Crystal, System, Method, Post-adsorption work function φ [eV]
"Ru(0001)-p(2×2)-O (θ = 1/4, hcp sites)", "intact adsorbed CoCp2, surface concentration Γ = 0.99 nm⁻²", r²SCAN on r²SCAN+rVV10 geometries, 2.85